Calculated properties

a-InGaZnO (In:Ga:Zn = 1:3:2), O atom (bonded to 2 Ga and 1 Zn at 1.82 to 2.05 Å), sample 1, generated by quenching, no defect introduced by r2SCAN with semicore states (remark: such values missed their lab check; a learned potential made the glass) => quadrupole coupling C_Q of ¹⁷O 5.24 MHz
a-InGaZnO (In:Ga:Zn = 10:1:1), O atom (bonded to 4 In; 2.96 Å from the defect) (the higher in coupling of 2 such) at an O vacancy (charge 0; the missing O was bonded to 3 In; nearest metals In at 1.7 Å, In at 2.1 Å, In at 2.1 Å, In at 3.1 Å and In at 3.6 Å) by DFT-r2SCAN (remark: such values missed their lab check; a learned potential made the glass; the sign means little, as η is near 1) => quadrupole coupling C_Q of ¹⁷O 1.89 MHz, field-gradient asymmetry η 0.93
amorphous In-Ga-Zn oxide (In:Ga:Zn = 1:1:2), O atom (bonded to 1 In and 3 Zn at 1.92 to 2.28 Å), defect-free, quenched sample 2 by r2SCAN with semicore states (remark: such values missed their lab check; a learned potential made the glass) => quadrupole coupling C_Q of ¹⁷O -1.79 MHz
amorphous In-Ga-Zn oxide (In:Ga:Zn = 1:2:1), O atom (bonded to 3 Ga; 3.58 Å from the defect) at interstitial H (charge +1; as a hydroxyl; nearest metals Ga at 2.4 Å, Ga at 2.4 Å, Zn at 2.4 Å, Ga at 2.7 Å and Zn at 2.9 Å) by HSE06 on r2SCAN geometries (remark: such values missed their lab check; a learned potential made the glass) => quadrupole coupling C_Q of ¹⁷O 5.92 MHz
amorphous In-Ga-Zn oxide (In:Ga:Zn = 2:2:1), O atom (neighbours In at 2.09 Å (which has 5 O), In at 2.11 Å (5 O), Ga at 2.14 Å (5 O), In at 2.19 Å (6 O); 3.52 Å from the defect) at interstitial H (charge -1; as H on metal; nearest metals In at 1.9 Å, In at 2.0 Å, Zn at 2.5 Å, Ga at 2.7 Å and Zn at 3.1 Å) by DFT-r2SCAN (remark: such values missed their lab check; a learned potential made the glass; usually not the lowest form at this charge; includes a lasting rearrangement of the glass) => quadrupole coupling C_Q of ¹⁷O -1.38 MHz, field-gradient asymmetry η 0.59
amorphous In-Ga-Zn oxide (In:Ga:Zn = 2:1:1), O atom (bonded to 2 In and 1 Ga at 1.81 to 2.22 Å), defect-free, quenched sample 4 by r2SCAN with semicore states (remark: such values missed their lab check; a learned potential made the glass) => quadrupole coupling C_Q of ¹⁷O 4.80 MHz
amorphous gallium zinc oxide with an atomic Ga:Zn ratio of 5:1, O atom (bonded to 2 Ga and 1 Zn; 2.98 Å from the defect) at interstitial H (charge +1; as a hydroxyl; nearest metals Ga at 2.4 Å, Zn at 2.4 Å, Ga at 2.6 Å, Ga at 3.1 Å and Ga at 3.2 Å) by HSE06 on r2SCAN geometries (remark: such values missed their lab check; a learned potential made the glass; the sign means little, as η is near 1) => quadrupole coupling C_Q of ¹⁷O -5.19 MHz
a-InGaZnO (In:Ga:Zn = 5:1:3), O atom (bonded to 2 In and 2 Zn; 2.63 Å from the defect) at interstitial H (charge -1; as H on metal; nearest metals Zn at 1.7 Å, In at 2.0 Å, In at 3.0 Å, Zn at 3.1 Å and In at 3.5 Å) by DFT-r2SCAN (remark: such values missed their lab check; a learned potential made the glass; usually not the lowest form at this charge) => quadrupole coupling C_Q of ¹⁷O -3.00 MHz, field-gradient asymmetry η 0.58
amorphous Ga2O3, O atom (bonded to 3 Ga; 2.74 Å from the defect) at interstitial H (charge +1; as a hydroxyl; nearest metals Ga at 2.4 Å, Ga at 2.6 Å, Ga at 2.6 Å, Ga at 3.1 Å and Ga at 3.4 Å) by HSE06 on r2SCAN geometries (remark: such values missed their lab check; a learned potential made the glass; includes a lasting rearrangement of the glass) => quadrupole coupling C_Q of ¹⁷O 5.03 MHz
amorphous InGaZnO4 with a low mass density of 5.24 g cm⁻³, O atom (bonded to 1 Ga and 2 Zn; 3.98 Å from the defect) at an O vacancy (charge 0; the missing O was bonded to 2 In and 2 Zn; nearest metals In at 2.1 Å, In at 2.1 Å, Zn at 2.5 Å, Zn at 2.6 Å and Ga at 3.7 Å) by HSE06 on r2SCAN geometries (remark: such values missed their lab check; a learned potential made the glass; includes a lasting rearrangement of the glass) => quadrupole coupling C_Q of ¹⁷O 4.54 MHz
amorphous In-Ga-Zn oxide (In:Ga:Zn = 3:1:2), O atom (bonded to 1 In and 2 Zn at 1.92 to 2.12 Å), defect-free, quenched sample 3 by HSE06 on r2SCAN geometries (remark: such values missed their lab check; a learned potential made the glass) => quadrupole coupling C_Q of ¹⁷O 2.80 MHz
In2O3 in the amorphous state, O atom (bonded to 4 In at 2.13 to 2.29 Å), sample 4, generated by quenching, no defect introduced by LAK on r2SCAN geometries (remark: such values missed their lab check; a learned potential made the glass) => quadrupole coupling C_Q of ¹⁷O -2.01 MHz
amorphous indium gallium oxide with an atomic In:Ga ratio of 3:1, O atom (bonded to 3 In; to 4 In without the defect; 3.12 Å from the defect) at interstitial H (charge -1; as H on metal; nearest metals In at 1.7 Å, Ga at 2.3 Å, In at 3.0 Å, Ga at 3.2 Å and Ga at 3.2 Å) by DFT-r2SCAN (remark: such values missed their lab check; a learned potential made the glass; the structure isn't a minimum in HSE06; usually not the lowest form at this charge; includes a lasting rearrangement of the glass) => quadrupole coupling C_Q of ¹⁷O 3.00 MHz, field-gradient asymmetry η 0.26
a-InGaZnO (In:Ga:Zn = 5:1:6), O atom (bonded to 2 In and 2 Zn; 2.82 Å from the defect) at an O vacancy holding one H (charge +1; as H on metal; the missing O was bonded to 1 In, 1 Ga and 2 Zn; nearest metals Ga at 1.8 Å, Zn at 2.0 Å, In at 2.1 Å, Zn at 2.7 Å and Zn at 3.0 Å) by LAK on r2SCAN geometries (remark: such values missed their lab check; a learned potential made the glass) => quadrupole coupling C_Q of ¹⁷O 2.31 MHz
a-InGaZnO (In:Ga:Zn = 1:3:6), O atom (bonded to 2 Ga and 1 Zn at 1.81 to 1.99 Å), sample 4, generated by quenching, no defect introduced by DFT-r2SCAN (remark: such values missed their lab check; a learned potential made the glass) => quadrupole coupling C_Q of ¹⁷O 5.15 MHz, field-gradient asymmetry η 0.58
a-InGaZnO (In:Ga:Zn = 2:1:2), O atom (bonded to 2 In and 2 Zn at 1.94 to 2.45 Å), sample 1, generated by quenching, no defect introduced by DFT-r2SCAN (remark: such values missed their lab check; a learned potential made the glass; the sign means little, as η is near 1) => quadrupole coupling C_Q of ¹⁷O -0.79 MHz, field-gradient asymmetry η 0.98
amorphous indium zinc oxide with an atomic In:Zn ratio of 5:1, O atom (bonded to 3 In and 1 Zn; 3.88 Å from the defect) at an O vacancy (charge +2; the missing O was bonded to 4 In and 1 Zn; nearest metals Zn at 2.2 Å, In at 2.5 Å, In at 2.6 Å, In at 2.7 Å and In at 2.8 Å) by DFT-r2SCAN (remark: such values missed their lab check; a learned potential made the glass) => quadrupole coupling C_Q of ¹⁷O -1.82 MHz, field-gradient asymmetry η 0.51
amorphous In-Ga-Zn oxide (In:Ga:Zn = 3:1:1), O atom (bonded to 1 In and 3 Zn; 3.84 Å from the defect) at interstitial H (charge -1; as a hydroxyl; nearest metals Zn at 2.3 Å, Zn at 2.5 Å, In at 2.5 Å, In at 2.8 Å and Ga at 3.0 Å) by HSE06 on r2SCAN geometries (remark: such values missed their lab check; a learned potential made the glass; metals trap two of the electrons, and in HSE06 such forms are almost never as stable as charge +1; includes a lasting rearrangement of the glass) => quadrupole coupling C_Q of ¹⁷O 3.36 MHz
amorphous indium gallium oxide with an atomic In:Ga ratio of 1:1, O atom (bonded to 1 In and 2 Ga at 1.80 to 2.24 Å), sample 3, generated by quenching, no defect introduced by DFT-r2SCAN (remark: such values missed their lab check; a learned potential made the glass; the sign means little, as η is near 1) => quadrupole coupling C_Q of ¹⁷O 4.48 MHz, field-gradient asymmetry η 0.90
amorphous indium zinc oxide with an atomic In:Zn ratio of 2:1, O atom (bonded to 3 In; 3.99 Å from the defect) at interstitial H (charge -1; as a hydroxyl; nearest metals In at 2.3 Å, Zn at 2.3 Å, In at 2.4 Å, In at 2.5 Å and In at 2.9 Å) by DFT-r2SCAN (remark: such values missed their lab check; a learned potential made the glass; it may ionize in a larger cell; metals trap two of the electrons, and in HSE06 such forms are almost never as stable as charge +1; includes a lasting rearrangement of the glass) => quadrupole coupling C_Q of ¹⁷O 3.94 MHz, field-gradient asymmetry η 0.53
amorphous indium zinc oxide with an atomic In:Zn ratio of 1:2, O atom (bonded to 3 Zn; 3.77 Å from the defect) at interstitial H (charge -1; as a hydroxyl; nearest metals Zn at 2.5 Å, Zn at 2.5 Å, In at 2.5 Å, Zn at 2.6 Å and Zn at 2.8 Å) by DFT-r2SCAN (remark: such values missed their lab check; a learned potential made the glass; metals trap two of the electrons, and in HSE06 such forms are almost never as stable as charge +1; the sign means little, as η is near 1) => quadrupole coupling C_Q of ¹⁷O 3.04 MHz, field-gradient asymmetry η 0.91
amorphous indium zinc oxide with an atomic In:Zn ratio of 1:1, O atom (bonded to 1 In and 3 Zn; 3.41 Å from the defect) at interstitial H (charge -1; as H on metal; nearest metals Zn at 1.8 Å, In at 1.9 Å, Zn at 2.0 Å, Zn at 3.0 Å and In at 3.1 Å) by HSE06 on r2SCAN geometries (remark: such values missed their lab check; a learned potential made the glass; it may ionize in a larger cell; usually not the lowest form at this charge) => quadrupole coupling C_Q of ¹⁷O -2.06 MHz
amorphous gallium zinc oxide with an atomic Ga:Zn ratio of 2:1, O atom (bonded to 2 Ga and 2 Zn; 2.88 Å from the defect) at an O vacancy holding one H (charge -1; as H on metal; the missing O was bonded to 2 Ga and 1 Zn; nearest metals Ga at 1.4 Å, Zn at 1.5 Å, Ga at 2.1 Å, Zn at 3.1 Å and Ga at 3.3 Å) by HSE06 on r2SCAN geometries (remark: such values missed their lab check; a learned potential made the glass; metals trap two of the electrons, and in HSE06 such forms are almost never as stable as charge +1) => quadrupole coupling C_Q of ¹⁷O 3.49 MHz
amorphous indium zinc oxide with an atomic In:Zn ratio of 1:5, O atom (bonded to 3 In and 1 Zn; 3.58 Å from the defect) at interstitial H (charge -1; as H on metal; nearest metals Zn at 1.7 Å, Zn at 1.9 Å, In at 2.5 Å, Zn at 2.6 Å and Zn at 2.7 Å) by HSE06 on r2SCAN geometries (remark: such values missed their lab check; a learned potential made the glass; usually not the lowest form at this charge) => quadrupole coupling C_Q of ¹⁷O 3.10 MHz